Calculated properties

We ran DFT-LDA on the (11-20) facet of VMo2C2 (No. 166) (film thickness 5.9 Å) and found that its work function is 4.5 eV. We ran DFT (PBEsol) on the (110) facet of HfCoNiIn (No. 216) (film thickness 8.7 Å) and found that its work function is 4.3 eV. When the (001) facet of YIrSn (No. 62) (film thickness 15.9 Å) is calculated with DFT-LDA, the work function is 3.2 eV. We ran DFT (r2SCAN) on the (100) surface of Ir8Rh2Co (C2/m) (13.2 Å film) and found that its work function is 4.8 eV. We ran HSEsol on a (100)-oriented film of BaRuIrAs2 (thickness t ≈ 8 Å) and found that its work function is 4.1 eV. When the (11-20) surface of Co2AgAl (P-6m2) (4.0 Å film) is calculated with HISS, the work function is 4.3 eV. We ran r²SCAN+SOC on the (10-10) surface of La2Zn3Al6 (P-62m) (6.7 Å film) and found that its work function is 3.7 eV. We ran DFT (r2SCAN) on the (001) facet of NbVMo3 (No. 63) (film thickness 8.8 Å) and found that its work function is 4.5 eV. When the (100) surface of Ta2NbWRu2 (Cmmm) (8.9 Å film) is calculated with DFT (PBEsol), the work function is 4.7 eV. We ran MS1 on a (010) film of CrIrNi (about 8 Å thick (on the ordered crystal's own axes)) and found that its work function is 5.2 eV. When the (100) facet of SrAgAl2Si (No. 44) (film thickness 8.4 Å) is calculated with v2-sregTM, the work function is 3.7 eV. When the (10-10) facet of W6Ag (No. 148) (film thickness 3.4 Å) is calculated with hybrid DFT (HSE06), the work function is 4.7 eV. We ran HSEsol on the (100) surface of Ca6ZnAl (I4/mmm) (13.2 Å film) and found that its work function is 3.0 eV. We ran DFT (PBEsol) on the (110) facet of Ta2Mo (No. 139) (film thickness 11.3 Å) and found that its work function is 4.8 eV. When the (11-20) facet of NbAu2 (No. 191) (film thickness 4.6 Å) is calculated with r²SCAN+SOC, the work function is 5.0 eV. We ran DFT (PBEsol) on the (100) facet of Fe2ZnAl (No. 119) (film thickness 5.4 Å) and found that its work function is 4.6 eV.